First-principles data

When Ba2LaTaO6 [R-3] (-3% biaxial strain in the (0001) plane) is calculated with r2SCAN meta-GGA, the energy relative to the unstrained cell is 19.30 meV/atom and the mean in-plane stress, positive in tension is -5.976 GPa.

We ran MACE-MPA-0 (machine-learned potential) on γ-Si3N4 [Fd-3m] (+5.4% shear strain between [001] and [110]) and found that its energy relative to the unstrained cell is 26.54 meV/atom and its shear stress is 18.19 GPa.

We ran PET-MAD-S 1.6+D3(BJ) (machine-learned potential) on antifluorite Li₂O (+2.4% biaxial strain in the (110) plane, other dimensions held) and found that its energy relative to the unstrained cell is 6.412 meV/atom and its mean in-plane stress, positive in tension is 5.301 GPa.

We ran DFT-LDA on AlBN2 [P-4m2] (+2% biaxial strain in the (001) plane, other dimensions held) and found that its energy relative to the unstrained cell is 11.96 meV/atom and its mean in-plane stress, positive in tension is 11.91 GPa.